First-principles data

compound, space group, case, method, remark, result, experiment
ordered Ge0.7Si0.3O2, Cmmm, -, evGW0 from r²SCAN, -, minimum direct band gap (evGW0) 5.81 eV, -
HgIn2Te2, P21/m, (10-1) surface, r²SCAN+rVV10, perhaps lowered by a distortion, surface energy per unit area 0.37 J m-2, -
AgTa3V2O13, P1, -, r²SCAN+rVV10, -, bulk modulus K 74 GPa, -
Ca3Cd2O5, Immm, -, r²SCAN+rVV10, -, E_f -2.51 eV atom⁻¹, -
TaCoZn2, F-43m, -, r²SCAN, -, modulus of elasticity in shear 52 GPa; Young modulus 141 GPa, -
neodymium tantalate, P21/c, -, PBE0, 4f moments left out, magnetic moment 0.00 μB/atom, -
Sr16PdSn7O30(O2), Pm, -, r²SCANh, -, E_f -2.51 eV atom⁻¹, -
Li12Al13O26, P-1, (2-10) surface plane, r²SCAN, -, surface energy per unit area 1.67 J m-2, -
Ba3AlO5, I4/mcm, -, r²SCAN, -, E_f -2.84 eV atom⁻¹, -
Pr(SeH)Se, P63/m, -, r²SCAN, -, E_f -1.37 eV atom⁻¹, -
Mg7Ni4V3O16, P2/m, -, HSE06, -, calculated lowest direct bandgap 2.56 eV; theoretical density 4.61 g cm⁻³; energy above the convex hull of competing phases 52 meV atom⁻¹, -
Be3ReO2(OH)N2, Pm, "gap: HSE06, wavelength: 589, thickness: 500", "r²SCAN+rVV10 with independent particles and HSE06's gap, where absorption reaches 1 per μm", "by direct transitions alone, 1.08 eV above the indirect gap", optical absorption edge taken at α = 1 μm⁻¹ 3.09 eV, -
K4B9C14N5, R3, -, r²SCAN, -, modulus of elasticity in shear 60 GPa; Young modulus 147 GPa, -
CaHg2O2, C2/c, -, r²SCAN, -, E_f -1.51 eV atom⁻¹, -
Sr4La5In5Ta2O24, P-1, -, r²SCAN, -, theoretical density 6.90 g cm⁻³; energy above the convex hull of competing phases 38 meV atom⁻¹; cohesion energy 6.02 eV atom⁻¹, -
CaPuO4, C2/m, -, HSE06, -, volume 12.4 A^3/atom, -
K7AgV8Te8O48, P-3, -, r²SCAN, -, E_f -1.78 eV atom⁻¹, -
LiGa2Al3Te2Se6, C2, -, r²SCAN+rVV10, -, magnetic moment 0.00 μB/atom, -
TaNbIr, Cmmm, (001) surface plane, RPBE, "on the Nb6Ir5 side of (001), next to Nb", DFT-RPBE CH4 dissociation barrier starting from the gas-phase molecule 0.43 eV; RPBE transition-state energy for CH4 dissociation 0.43 eV, -
CsNa3In4Te8, Cc, -, r²SCAN+rVV10, -, volume 37.7 A^3/atom, -
Cu15Sn16Br, R-3m, -, r²SCAN+rVV10, -, theoretical density 7.95 g cm⁻³; energy above the convex hull of competing phases 39 meV atom⁻¹; cohesion energy 3.73 eV atom⁻¹; DOS at E_F 0.33 per eV per atom, -
Y2Mo3N6, P63/mcm, (0001) surface plane, r²SCAN, may be polar, surface energy per unit area 3.93 J m-2, -
silica, P6222, -, r²SCAN, -, calculated band gap 6.29 eV, SiO2 (phase not stated): band gap = 9.0 eV (indirect)
InAs3O9, P-1, (11-1) surface plane, r²SCAN, -, surface energy per unit area 0.67 J m-2, -
Ca3Pd4Sn13, Pm-3n, -, r²SCAN, -, E_f -0.43 eV atom⁻¹, -
MgZnSnGeN4, Pc, (210) surface plane, r²SCAN, may be polar, surface energy per unit area 1.78 J m-2, -
Sr2CdS3, P-3m1, (01-12) surface, r²SCAN+rVV10, -, surface energy per unit area 0.52 J m-2, -
chalcopyrite zinc silicon arsenide, I-42d, -, HSE06+D3, -, E_f -0.24 eV atom⁻¹, formation enthalpy = -92.9 kJ/mol
BeSi3As2, Cmc21, (010) surface plane, r²SCAN, -, surface energy per unit area 0.51 J m-2, -
Mn3AlC, Pnma, -, r²SCAN, -, modulus of elasticity in shear 101 GPa; Young modulus 246 GPa, -
AcCoAl, C2/m, -, r²SCAN, -, modulus of elasticity in shear 28 GPa; Young modulus 71 GPa, -
Y3Pd20Si6, Fm-3m, -, r²SCAN, -, E_f -0.83 eV atom⁻¹, -